compound	symmetry	case	method	remark	result
Cu	Fm-3m	pair of substitutional titanium (replacing copper) and interstitial oxygen atoms, 108-site supercell	PBEsol on rescaled r²SCAN geometries	not checked against measurements	binding energy (of the most stable configuration found, positive if they attract) 1.311 eV
Al	Fm-3m	pair of substitutional copper (replacing aluminum) and interstitial boron atoms, 108-site supercell, 4.41 Å apart, sharing 1 host neighbour, B beside 6 Al	RPBE on rescaled r²SCAN geometries	not checked against measurements; takes r2SCAN's k-mesh correction, which is too large for this functional; may not be converged with the k-mesh	binding energy (positive if they attract) 0.027 eV